First-principles data

Na2Fe(CO3)(PO4) (space group P21/m) / r2SCAN+U / electron density-of-states effective mass 18 mₑ / NC (300 K) 1.9e+21 cm⁻³ / E(next same-spin CB) − E(lowest CB) 0.03 eV / DOS effective mass m*_DOS (holes) 19 mₑ / valence band effective density of states Nv at 300 K 2.1e+21 cm⁻³ / splitting between the top valence band and the next same-spin band 0.01 eV
Ag3RhCl6 (space group P21/c) / r2SCAN meta-GGA / electron density-of-states effective mass 3.4 mₑ / NC (300 K) 1.6e+20 cm⁻³ / energy difference between the first and second conduction bands 0.00 eV / hole effective mass 2.0 mₑ / DOS effective mass m*_DOS (holes) 2.0 mₑ / valence band effective density of states Nv at 300 K 7e+19 cm⁻³
Sb4O4(SO4)(OH)2 (space group Pca21) / r2SCAN meta-GGA / electron density-of-states effective mass 1.1 mₑ / NC (300 K) 2.9e+19 cm⁻³ / energy difference between the first and second conduction bands 0.06 eV / hole effective mass 2.4 mₑ / DOS effective mass m*_DOS (holes) 3.3 mₑ / valence band effective density of states Nv at 300 K 1.5e+20 cm⁻³
iron aluminum oxide Fe₉Al₁₅O₃₂ (space group C2) / r2SCAN+U / electron density-of-states effective mass 15 mₑ / NC (300 K) 1.5e+21 cm⁻³ / E(next same-spin CB) − E(lowest CB) 0.00 eV / hole effective mass 49 mₑ / DOS effective mass m*_DOS (holes) 18 mₑ / valence band effective density of states Nv at 300 K 2e+21 cm⁻³